Calculated properties

compound	space group	system	method	remark	result
orthorhombic ZrPtZn(2 1 0)	Pnma, #62	-	DFT-r2SCAN	on (210), O next to Zr, H to Pt and Zr	H2O dissociation barrier relative to the adsorbed molecule at the r2SCAN level 0.33 eV; energy of the H2O dissociation transition state with the r2SCAN functional -0.74 eV; DFT-r2SCAN energy of side-by-side H2O dissociation products -2.17 eV
tetragonal NiBe3(1 1 2)	I4/mmm, #139	-	DFT-r2SCAN	on (112), O next to Be, H to Ni	H2O dissociation barrier relative to the adsorbed molecule at the r2SCAN level 0.60 eV; E_a(H2O(g) dissociative adsorption, r2SCAN) 0.05 eV; energy of the H2O dissociation transition state with the r2SCAN functional 0.048 eV
orthorhombic Ta7Nb5(1 3 1)	Cmmm, #65	-	DFT-r2SCAN	on the Ta2Nb side of (131), next to Nb and Ta	H2O dissociation barrier relative to the adsorbed molecule at the r2SCAN level 0.24 eV; energy of the H2O dissociation transition state with the r2SCAN functional -0.752 eV; DFT-r2SCAN energy of side-by-side H2O dissociation products -2.62 eV
Hf3GaC2	P63/mmc	(0001) surface	DFT-r2SCAN	on the Hf side of (0001), next to Hf	H2O dissociation barrier relative to the adsorbed molecule at the r2SCAN level 0.17 eV; DFT-r2SCAN energy of side-by-side H2O dissociation products -4.62 eV; energy of the H2O dissociation transition state with the r2SCAN functional -0.649 eV
Nb2S	C2/m	(001) surface	DFT-r2SCAN	on (001), next to Nb	H2O dissociation barrier relative to the adsorbed molecule at the r2SCAN level 1.01 eV; E_a(H2O(g) dissociative adsorption, r2SCAN) 0.30 eV; DFT-r2SCAN energy of side-by-side H2O dissociation products -0.96 eV; energy of the H2O dissociation transition state with the r2SCAN functional 0.304 eV
orthorhombic ordered FeGa0.5Al0.5(0 1 1)	Pmmm, #47	-	DFT-r2SCAN	on the first side of (011), O next to Al, H to Al and Fe	H2O dissociation barrier relative to the adsorbed molecule at the r2SCAN level 0.57 eV; E_a(H2O(g) dissociative adsorption, r2SCAN) 0.18 eV; energy of the H2O dissociation transition state with the r2SCAN functional 0.183 eV
stannite Cu2HgSnSe4(0 0 1)	-	-	DFT-r2SCAN	on (001), O next to Cu, H to Se	H2O dissociation barrier relative to the adsorbed molecule at the r2SCAN level 1.85 eV; E_a(H2O(g) dissociative adsorption, r2SCAN) 1.48 eV; DFT-r2SCAN energy of side-by-side H2O dissociation products 1.37 eV; energy of the H2O dissociation transition state with the r2SCAN functional 1.485 eV
orthorhombic WFeB(2 1 0)	Pnma, #62	-	DFT-r2SCAN	on (210), O next to W, H to B and W	H2O dissociation barrier relative to the adsorbed molecule at the r2SCAN level 0.77 eV; energy of the H2O dissociation transition state with the r2SCAN functional -0.2 eV
rhombohedral Nb2Cr2C3(0001)	R-3m, #166	-	DFT-r2SCAN	on (0001), next to Cr	H2O dissociation barrier relative to the adsorbed molecule at the r2SCAN level 0.36 eV; energy of the H2O dissociation transition state with the r2SCAN functional -0.036 eV; DFT-r2SCAN energy of side-by-side H2O dissociation products -2.53 eV
rhombohedral NbW4(11-20)	R-3m, #166	-	DFT-r2SCAN	on (11−20), O next to Nb and W, H to W	H2O dissociation barrier relative to the adsorbed molecule at the r2SCAN level 0.46 eV; energy of the H2O dissociation transition state with the r2SCAN functional -0.371 eV; DFT-r2SCAN energy of side-by-side H2O dissociation products -2.34 eV
orthorhombic YZr(1 0 0)	Pbcm, #57	-	DFT-r2SCAN	on (100), next to Y	H2O dissociation barrier relative to the adsorbed molecule at the r2SCAN level 0.09 eV; energy of the H2O dissociation transition state with the r2SCAN functional -0.692 eV
orthorhombic Mn6CoRu(2 2 1)	Cmmm, #65	-	DFT-r2SCAN	on (221), O next to Mn, H to Co and Mn	H2O dissociation barrier relative to the adsorbed molecule at the r2SCAN level 0.54 eV; E_a(H2O(g) dissociative adsorption, r2SCAN) 0.01 eV; DFT-r2SCAN energy of side-by-side H2O dissociation products -2.27 eV; energy of the H2O dissociation transition state with the r2SCAN functional 0.006 eV
LiIr4Al3	I4/mmm	(001) surface	DFT-r2SCAN	on the LiAl side of (001), nearest to Al	H2O dissociation barrier relative to the adsorbed molecule at the r2SCAN level 0.20 eV; energy of the H2O dissociation transition state with the r2SCAN functional -0.204 eV
tetragonal Co2ZnSi(1 0 2)	P4/mmm, #123	-	DFT-r2SCAN	on (102), next to Co	H2O dissociation barrier relative to the adsorbed molecule at the r2SCAN level 0.91 eV; E_a(H2O(g) dissociative adsorption, r2SCAN) 0.55 eV; energy of the H2O dissociation transition state with the r2SCAN functional 0.552 eV
InGa3As4	I-42m	(102) surface	DFT-r2SCAN	on (102), O next to Ga, H to As	H2O dissociation barrier relative to the adsorbed molecule at the r2SCAN level 0.76 eV; energy of the H2O dissociation transition state with the r2SCAN functional -0.073 eV; DFT-r2SCAN energy of side-by-side H2O dissociation products -0.42 eV
cubic GdZn(1 1 0)	Pm-3m, #221	-	DFT-r2SCAN	on (110), nearest to Gd and Zn	H2O dissociation barrier relative to the adsorbed molecule at the r2SCAN level 0.26 eV; DFT-r2SCAN energy of side-by-side H2O dissociation products -2.37 eV; energy of the H2O dissociation transition state with the r2SCAN functional -0.528 eV
tetragonal ZrGeSb(1 0 1)	P4/nmm, #129	-	DFT-r2SCAN	on (101), O next to Zr, H to Ge and Zr	H2O dissociation barrier relative to the adsorbed molecule at the r2SCAN level 0.41 eV; energy of the H2O dissociation transition state with the r2SCAN functional -0.765 eV; DFT-r2SCAN energy of side-by-side H2O dissociation products -1.81 eV
tetragonal MgHf(0 0 1)	P4/nmm, #129	-	DFT-r2SCAN	on (001), nearest to Mg	H2O dissociation barrier relative to the adsorbed molecule at the r2SCAN level 0.33 eV; energy of the H2O dissociation transition state with the r2SCAN functional -0.257 eV
cubic La3AsS3(1 0 0)	P213, #198	-	DFT-r2SCAN	on (100), O next to La, H to As and La	H2O dissociation barrier relative to the adsorbed molecule at the r2SCAN level 0.36 eV; energy of the H2O dissociation transition state with the r2SCAN functional -0.72 eV
Ti5GaSb2	I4/mcm	(100) surface	DFT-r2SCAN	on (100), next to Ti	H2O dissociation barrier relative to the adsorbed molecule at the r2SCAN level 0.10 eV; energy of the H2O dissociation transition state with the r2SCAN functional -1.073 eV; DFT-r2SCAN energy of side-by-side H2O dissociation products -3.89 eV
Hf4Fe4Ge7	I4/mmm	(110) surface	DFT-r2SCAN	on the HfGe2 side of (110), nearest to Hf	H2O dissociation barrier relative to the adsorbed molecule at the r2SCAN level 0.60 eV
Nb2Te	C2/m	(001) surface	DFT-r2SCAN	on (001), next to Nb	H2O dissociation barrier relative to the adsorbed molecule at the r2SCAN level 1.33 eV; E_a(H2O(g) dissociative adsorption, r2SCAN) 0.74 eV; DFT-r2SCAN energy of side-by-side H2O dissociation products -0.27 eV; energy of the H2O dissociation transition state with the r2SCAN functional 0.74 eV
tetragonal ordered Hf0.5Zr2.5Si2(2 1 1)	P4/m, #83	-	DFT-r2SCAN	on (211), O next to Zr, H to Si and Zr	H2O dissociation barrier relative to the adsorbed molecule at the r2SCAN level 0.13 eV; DFT-r2SCAN energy of side-by-side H2O dissociation products -2.77 eV; energy of the H2O dissociation transition state with the r2SCAN functional -1.167 eV
monoclinic Ti4Ta2C5(1 3 1)	C2/m, #12	-	DFT-r2SCAN	on (131), O next to Ta, H to C and Ta	H2O dissociation barrier relative to the adsorbed molecule at the r2SCAN level 0.42 eV; energy of the H2O dissociation transition state with the r2SCAN functional -0.37 eV
epsilon-Ti2N(2 1 0)	-	-	DFT-r2SCAN	on (210), next to Ti	H2O dissociation barrier relative to the adsorbed molecule at the r2SCAN level 0.15 eV; energy of the H2O dissociation transition state with the r2SCAN functional -1.193 eV; DFT-r2SCAN energy of side-by-side H2O dissociation products -3.40 eV
TaNb3C4	Cmmm	(201) surface	DFT-r2SCAN	on (201), O next to Ta, H to C and Ta	H2O dissociation barrier relative to the adsorbed molecule at the r2SCAN level 0.58 eV; energy of the H2O dissociation transition state with the r2SCAN functional -0.028 eV
orthorhombic TiCoSi(1 0 1)	Pnma, #62	-	DFT-r2SCAN	on (101), O next to Ti, H to Co and Ti	H2O dissociation barrier relative to the adsorbed molecule at the r2SCAN level 0.17 eV; energy of the H2O dissociation transition state with the r2SCAN functional -0.901 eV
Na15Sn4	I-43d	(110) surface	DFT-r2SCAN	on the second side of (110), O next to Na, H to Na and Sn	H2O dissociation barrier relative to the adsorbed molecule at the r2SCAN level 0.26 eV; energy of the H2O dissociation transition state with the r2SCAN functional -0.578 eV
orthorhombic Hf3FeN(1 3 0)	Cmcm, #63	-	DFT-r2SCAN	on (130), nearest to Hf	H2O dissociation barrier relative to the adsorbed molecule at the r2SCAN level 0.16 eV; energy of the H2O dissociation transition state with the r2SCAN functional -0.697 eV
orthorhombic Ni2PtB(0 1 0)	Pnma, #62	-	DFT-r2SCAN	on (010), O next to Ni, H to Ni and Pt	H2O dissociation barrier relative to the adsorbed molecule at the r2SCAN level 0.74 eV; energy of the H2O dissociation transition state with the r2SCAN functional -0.07 eV
hexagonal Be(0001)	P63/mmc, #194	-	DFT-r2SCAN	on (0001)	H2O dissociation barrier relative to the adsorbed molecule at the r2SCAN level 0.84 eV; E_a(H2O(g) dissociative adsorption, r2SCAN) 0.67 eV; DFT-r2SCAN energy of side-by-side H2O dissociation products -0.27 eV; energy of the H2O dissociation transition state with the r2SCAN functional 0.667 eV
Pd6B	C2/c	(001) surface	DFT-r2SCAN	on (001), next to Pd	H2O dissociation barrier relative to the adsorbed molecule at the r2SCAN level 1.23 eV; E_a(H2O(g) dissociative adsorption, r2SCAN) 0.83 eV; DFT-r2SCAN energy of side-by-side H2O dissociation products 0.23 eV; energy of the H2O dissociation transition state with the r2SCAN functional 0.832 eV